Calculated properties

Within r2SCAN+rVV10, the TaN/Al$_{0.75}$Y$_{0.25}$N/TaN stack in short circuit ((0001)-oriented wurtzite film, N-terminated (111) electrodes) (8 cation planes thick, ordered alloy with zigzag chains of the rarer cation, rock-salt TaN strained to fit the film, abrupt single-domain model, at the interface that the polarization points toward) (remark: not checked against measurements; the electrode is strained by up to 7.8%; an electrode reconstructed) is found to have an areal density of Al(film)–N(electrode) contacts of 8.1 per nm², a minimum Al(film)–N(electrode) interatomic distance d$_{min}$ of 1.90 angstrom, an average contact length d$_{avg}$ from aluminum in the film to nitrogen in the electrode of 1.92 angstrom, an areal density of Y(film)–N(electrode) contacts of 2.7 per nm², a minimum Y(film)–N(electrode) interatomic distance d$_{min}$ of 2.24 angstrom and an average contact length d$_{avg}$ from yttrium in the film to nitrogen in the electrode of 2.24 angstrom.